Computed values

Pt7Ni5 (space group Pmm2), +2% biaxial strain in the (010) plane, other dimensions held | r2SCAN | magnetic moment 0.55 μB/atom
MnNiV2O7 (space group C2), uniaxial [001] strain of -3% | PBEsol (remark: not the ground state) | magnetic moment 0.64 μB/atom
Eu6Pt2Au (space group P-31m) | PET-OMat-S (machine-learned potential) (remark: without LO-TO splitting) | maximum zone-center phonon frequency (no LO-TO splitting) 117 cm⁻¹
Cr4Ru (space group I4/m) | PBEsol | E_f 0.07 eV atom⁻¹
Y2TaN3O (space group Immm) | HISS (remark: without LO-TO splitting) | maximum zone-center phonon frequency (no LO-TO splitting) 798 cm⁻¹
Ni2PdIn2 (space group P3m1) | HSE06 | electronic DOS in a window of about ±0.2 eV centered on the Fermi energy 0.393 states/eV per atom
KHg2PSe4 (space group I222) | rSCAN | calculated bandgap energy 0.64 eV
Sr4Zr3O10 (space group I4/mmm), uniaxial [100] strain of +3% | r2SCAN | calculated bandgap energy 3.67 eV